Calculated properties

Crystal  Theory  Remark  Barrier to pass through the sheet from where it lands [eV]
In single atom on pristine 1H-phase MoS2 monolayer, free-standing  rev-vdW-DF2 on r2SCAN+rVV10 geometries  not checked against measurements  6.95
one Cu atom on free-standing pristine monolayer 1H-MoS2, at 6% biaxial tension  RPBE on r2SCAN+rVV10 geometries  not checked against measurements  2.38
one Na atom on unsupported monolayer h-BN with a di-vacancy defect  r2SCAN+rVV10  not checked against measurements; leaving the opening costs more  2.11
one Ru atom on free-standing monolayer 1T-PtSe2 with two Se vacancies, one in each face and as close as they can be  HSE06+rVV10 on r2SCAN+rVV10 geometries  not checked against measurements; leaving the opening costs more  1.44